Computed values

Calculations on gaseous In(OAc)3 (name: tris(acetato)indium) with ωB97M-V//ωB97X-D3(BJ) yield a change in the cation's energy on relaxing from the neutral's geometry (the cation is rearranged) of -0.97 eV.

With ωB97M-V//ωB97X-D3(BJ), we obtain for gaseous NH2F (name: fluoroamine) a change in the cation's energy on relaxing from the neutral's geometry of -1.11 eV.

With ωB97M-V//ωB97X-D3(BJ), we obtain for gaseous WO2(NMe2)2 (name: bis(dimethylamido)dioxotungsten) a change in the cation's energy on relaxing from the neutral's geometry of -0.18 eV.

Calculations on gaseous PH(OH) (name: hydrido(hydroxo)phosphorus) with ωB97M-V//ωB97X-D3(BJ) yield a change in the cation's energy on relaxing from the neutral's geometry of -0.19 eV and a change in the anion's energy on relaxing from the neutral's geometry of -0.31 eV.

Calculations on gaseous Ga(acac)2 (name: bis(acetylacetonato)gallium) with ωB97M-V//ωB97X-D3(BJ) yield a change in the cation's energy on relaxing from the neutral's geometry of -0.45 eV and a change in the anion's energy on relaxing from the neutral's geometry (the anion is rearranged) of -1.30 eV.

With ωB97M-V//ωB97X-D3(BJ), we obtain for gaseous PdMe (name: methylpalladium) a change in the cation's energy on relaxing from the neutral's geometry of -0.11 eV and a change in the anion's energy on relaxing from the neutral's geometry of 0.00 eV.

Calculations on gaseous MgCl(NEt2) (name: chloro(diethylamido)magnesium) with ωB97M-V//ωB97X-D3(BJ) yield a change in the cation's energy on relaxing from the neutral's geometry of -0.23 eV.

With ωB97M-V//ωB97X-D3(BJ), we obtain for gaseous AlI3 (name: aluminium triiodide) a change in the cation's energy on relaxing from the neutral's geometry of -0.44 eV and a change in the anion's energy on relaxing from the neutral's geometry of -1.40 eV.

With ωB97M-V//ωB97X-D3(BJ), we obtain for gaseous AlH(NEtMe) (name: (ethylmethylamido)hydridoaluminium) a change in the cation's energy on relaxing from the neutral's geometry of -1.14 eV and a change in the anion's energy on relaxing from the neutral's geometry of -0.44 eV.

Calculations on gaseous SiEt(NMe2)3 (name: tris(dimethylamino)(ethyl)silane) with ωB97M-V//ωB97X-D3(BJ) yield a change in the cation's energy on relaxing from the neutral's geometry of -0.38 eV.

Calculations on gaseous In(CH2tBu)Cl2 (name: dichloro(neopentyl)indium) with ωB97M-V//ωB97X-D3(BJ) (remark: the ion is at best metastable) yield a change in the cation's energy on relaxing from the neutral's geometry of -0.85 eV.

With ωB97M-V//ωB97X-D3(BJ), we obtain for gaseous Al(allyl)Me2 (name: (allyl)dimethylaluminium) a change in the cation's energy on relaxing from the neutral's geometry of -0.81 eV.

Calculations on gaseous IrI3 (name: iridium triiodide) with ωB97M-V//ωB97X-D3(BJ) (remark: a ground state's spin is unsure) yield a change in the cation's energy on relaxing from the neutral's geometry of -0.18 eV and a change in the anion's energy on relaxing from the neutral's geometry of -0.88 eV.

Calculations on gaseous SiH3(OPh) (name: (phenoxy)silane) with ωB97M-V//ωB97X-D3(BJ) yield a change in the cation's energy on relaxing from the neutral's geometry of -0.36 eV.

Calculations on gaseous Si(O)H (name: hydridooxosilicon) with ωB97M-V//ωB97X-D3(BJ) yield a change in the cation's energy on relaxing from the neutral's geometry (the cation is rearranged) of -3.85 eV and a change in the anion's energy on relaxing from the neutral's geometry of -0.23 eV.

With ωB97M-V//ωB97X-D3(BJ), we obtain for gaseous BH2Ph (name: phenylborane) a change in the cation's energy on relaxing from the neutral's geometry of -0.21 eV and a change in the anion's energy on relaxing from the neutral's geometry of -0.05 eV.